Computed values

- Bi-IV, uniaxially strained by +4.5% along [001], zero transverse strain: DFT-HSE06 uniaxial tensile stress (negative in compression) 2.449 GPa
- monoclinic C10H4Br4N2 (Cc, no. 9): rVV10 CBM effective mass 2.96 m₀
- monoclinic Si2H2Cl4 (P21/c, no. 14), at 4 GPa: BLYP+D3(BJ) calculated min. direct gap 4.274 eV
- Zr3PO (R-3), R-3 order with 62% unlike pairs: DFT-PBEsol density of electronic states g(E) within roughly 0.4 eV on either side of the Fermi level 0.540 states/eV per atom, total energy with respect to the R-3 configuration with 25% unlike-atom pairs 50.03 meV/atom